With r²SCAN+rVV10, we obtain for Na2Y2PaS6 (space group C2/m) an electron density of states mass of 1.3 m_e, an effective density of conduction states at 300 K of 3.6e+19 per cm³, a distance to the next conduction band of its spin of 0.12 eV, a distance to the conduction bottom of the other spin of 0.11 eV, a hole mass of 36 m_e and a hole density of states mass of 11 m_e. Calculations on MgP (space group P42/mnm) with DFT-r2SCAN yield an electron density of states mass of 0.81 m_e, an effective density of conduction states at 300 K of 1.8e+19 per cm³, a distance to the next conduction band of 1.24 eV, a hole mass of 0.48 m_e, a hole density of states mass of 2.5 m_e and an effective density of valence states at 300 K of 9.7e+19 per cm³. Calculations on Sr6CoRu2O12 (space group C2/m) with r²SCAN+U yield an electron density of states mass of 24 m_e, an effective density of conduction states at 300 K of 2.9e+21 per cm³, a distance to the next conduction band of its spin of 0.00 eV, a hole mass of 5.7 m_e, a hole density of states mass of 9.3 m_e and an effective density of valence states at 300 K of 7.1e+20 per cm³. With DFT-r2SCAN, we obtain for Rb2NiPu3O12 (space group R-3m) an electron density of states mass of 4.3 m_e, an effective density of conduction states at 300 K of 2.2e+20 per cm³, a distance to the next conduction band of its spin of 0.02 eV, a distance to the conduction bottom of the other spin of 0.35 eV, a hole mass of 2.3 m_e and a hole density of states mass of 1.3 m_e. Calculations on Ca3SiP4 (space group Pnma) with DFT-r2SCAN yield an electron density of states mass of 1.4 m_e, an effective density of conduction states at 300 K of 4.4e+19 per cm³, a distance to the next conduction band of 0.06 eV, a hole mass of 0.54 m_e, a hole density of states mass of 1.4 m_e and an effective density of valence states at 300 K of 4.3e+19 per cm³. Calculations on CoFe2Br8 (space group C2/m) with r²SCAN+U+rVV10 yield an electron density of states mass of 14 m_e, an effective density of conduction states at 300 K of 1.3e+21 per cm³, a distance to the next conduction band of its spin of 0.00 eV, a hole mass of 2.2 m_e, a hole density of states mass of 2.7 m_e and an effective density of valence states at 300 K of 1.1e+20 per cm³. With DFT-r2SCAN, we obtain for ZnSiP (space group C2/m) an electron density of states mass of 0.63 m_e, an effective density of conduction states at 300 K of 1.3e+19 per cm³, a distance to the next conduction band of 0.23 eV, a hole mass of 0.37 m_e, a hole density of states mass of 0.57 m_e and an effective density of valence states at 300 K of 1.1e+19 per cm³. Calculations on RaIrCl6 (space group C2/c) with r²SCAN+rVV10 yield an electron density of states mass of 10 m_e, an effective density of conduction states at 300 K of 8.1e+20 per cm³, a distance to the next conduction band of its spin of 0.00 eV, a hole mass of 9.0 m_e, a hole density of states mass of 6.6 m_e and an effective density of valence states at 300 K of 4.3e+20 per cm³. Calculations on Ba4(HF2)(PF6)3F4 (space group P-1) with DFT-r2SCAN yield an electron density of states mass of 0.63 m_e, an effective density of conduction states at 300 K of 1.3e+19 per cm³, a distance to the next conduction band of 0.88 eV, a hole mass of 4.2 m_e, a hole density of states mass of 12 m_e and an effective density of valence states at 300 K of 9.8e+20 per cm³. Calculations on Mg2CdBr6 (space group P-31m) with r²SCAN+rVV10 yield an electron density of states mass of 0.37 m_e, an effective density of conduction states at 300 K of 5.7e+18 per cm³, a distance to the next conduction band of 1.77 eV, a hole mass of 1.9 m_e, a hole density of states mass of 5.4 m_e and an effective density of valence states at 300 K of 3.2e+20 per cm³. With r²SCAN+rVV10, we obtain for Rb3BrCl2 (space group Immm) an electron density of states mass of 0.41 m_e, an effective density of conduction states at 300 K of 6.6e+18 per cm³, a distance to the next conduction band of 1.88 eV, a hole mass of 3.9 m_e, a hole density of states mass of 7.3 m_e and an effective density of valence states at 300 K of 4.9e+20 per cm³. Calculations on Rb2TeSe2 (space group Cmc21) with r²SCAN+rVV10 yield an electron density of states mass of 1.5 m_e, an effective density of conduction states at 300 K of 4.8e+19 per cm³, a distance to the next conduction band of 0.31 eV, a hole mass of 1.3 m_e, a hole density of states mass of 2.0 m_e and an effective density of valence states at 300 K of 6.9e+19 per cm³. Calculations on Mg2AsPO7 (space group Cm) with DFT-r2SCAN yield an electron density of states mass of 0.51 m_e, an effective density of conduction states at 300 K of 9.2e+18 per cm³, a distance to the next conduction band of 2.91 eV, a hole mass of 3.6 m_e, a hole density of states mass of 4.3 m_e and an effective density of valence states at 300 K of 2.2e+20 per cm³. Calculations on NaTlMnCl4 (space group P21/m) with r²SCAN+U+rVV10 yield an electron density of states mass of 2.0 m_e, an effective density of conduction states at 300 K of 7.1e+19 per cm³, a distance to the next conduction band of its spin of 0.04 eV, a hole mass of 2.6 m_e, a hole density of states mass of 5.8 m_e and an effective density of valence states at 300 K of 3.5e+20 per cm³. Calculations on C4H8ClNO2S (space group P21/c) with r²SCAN+rVV10 yield an electron density of states mass of 8.5 m_e, an effective density of conduction states at 300 K of 6.2e+20 per cm³, a distance to the next conduction band of 0.00 eV, a hole mass of 5.8 m_e, a hole density of states mass of 12 m_e and an effective density of valence states at 300 K of 1.1e+21 per cm³. With r²SCAN+rVV10, we obtain for Sn2As2Se5 (space group P-3m1) an electron density of states mass of 0.37 m_e, an effective density of conduction states at 300 K of 5.7e+18 per cm³, a distance to the next conduction band of 0.39 eV, a hole mass of 0.19 m_e, a hole density of states mass of 0.91 m_e and an effective density of valence states at 300 K of 2.2e+19 per cm³. Calculations on FrVCl3 (space group P63/mmc) with r²SCAN+U+rVV10 yield an electron density of states mass of 5.0 m_e, an effective density of conduction states at 300 K of 2.8e+20 per cm³, a distance to the next conduction band of its spin of 0.00 eV, a hole mass of 18 m_e, a hole density of states mass of 17 m_e and an effective density of valence states at 300 K of 1.8e+21 per cm³. Calculations on LiWSb2O8 (space group Cmmm) with r²SCAN+U yield an electron density of states mass of 0.42 m_e, an effective density of conduction states at 300 K of 6.8e+18 per cm³, a distance to the next conduction band of its spin of 0.88 eV, a hole mass of 3.5 m_e, a hole density of states mass of 5.7 m_e and an effective density of valence states at 300 K of 3.4e+20 per cm³. Calculations on KGa2Cl7 (space group Pna21) with r²SCAN+rVV10 yield an electron density of states mass of 0.62 m_e, an effective density of conduction states at 300 K of 1.2e+19 per cm³, a distance to the next conduction band of 0.40 eV, a hole mass of 20 m_e, a hole density of states mass of 13 m_e and an effective density of valence states at 300 K of 1.2e+21 per cm³. Calculations on YTiO3Br (space group C2/m) with DFT-r2SCAN yield an electron density of states mass of 9.1 m_e, an effective density of conduction states at 300 K of 6.9e+20 per cm³, a distance to the next conduction band of 0.26 eV, a hole mass of 2.2 m_e, a hole density of states mass of 4.7 m_e and an effective density of valence states at 300 K of 2.5e+20 per cm³. Calculations on RhAsSe (space group P213) with DFT-r2SCAN yield an electron density of states mass of 2.3 m_e, an effective density of conduction states at 300 K of 8.8e+19 per cm³, a distance to the next conduction band of 0.00 eV, a hole mass of 0.41 m_e, a hole density of states mass of 2.2 m_e and an effective density of valence states at 300 K of 8.1e+19 per cm³. Calculations on Ge(NH2)2F2 (space group C2/m) with r²SCAN+rVV10 yield an electron density of states mass of 0.43 m_e, an effective density of conduction states at 300 K of 7.1e+18 per cm³, a distance to the next conduction band of 2.48 eV, a hole mass of 1.1 m_e, a hole density of states mass of 6.2 m_e and an effective density of valence states at 300 K of 3.9e+20 per cm³. Calculations on KAg2IrCl6 (space group R-3) with r²SCAN+rVV10 yield an electron density of states mass of 14 m_e, an effective density of conduction states at 300 K of 1.3e+21 per cm³, a distance to the next conduction band of 0.01 eV, a hole mass of 3.1 m_e, a hole density of states mass of 7.0 m_e and an effective density of valence states at 300 K of 4.7e+20 per cm³. With r²SCAN+U, we obtain for Li2CuFeO4 (space group P2/m) an electron density of states mass of 5.3 m_e, an effective density of conduction states at 300 K of 3.1e+20 per cm³, a distance to the next conduction band of its spin of 0.51 eV, a hole mass of 2.3 m_e, a hole density of states mass of 4.0 m_e and an effective density of valence states at 300 K of 2e+20 per cm³.